NbWS4 in Cm, monoclinic by rev-vdW-DF2 → density of states within about 0.2 eV of the Fermi level 0.483 states/eV per atom
CaYCu2Ga in Imm2, orthorhombic, in the CaYIr2Ga lattice by LDA → density of states within about 0.2 eV of the Fermi level 0.599 states/eV per atom
Ir3Te4 in R-3m, rhombohedral, -1.6% equibiaxial strain in (11-20) by r2SCAN → density of states within about 0.2 eV of the Fermi level 0.829 states/eV per atom, energy relative to the unstrained cell 3.226 meV/atom, mean in-plane stress, positive in tension -1.547 GPa
In3S4 in C2/m, monoclinic by PBEsol → density of states within about 0.2 eV of the Fermi level 0.176 states/eV per atom, shear modulus (Hill average) 23.92 GPa, Young's modulus (Hill average) 62.49 GPa, energy relative to the Fd-3m structure -2.21 meV/atom, Poisson's ratio (Hill average) 0.306, longitudinal speed of sound in a polycrystal 4.164 km/s